First-principles data

At the G0W0@ωB97X-D3(BJ)//ωB97X-D3(BJ) level, gaseous TeF6 (name: tellurium hexafluoride) shows a binding energy of occupied level 1 (counted from the highest, with levels of like energy grouped) of 16.2 eV.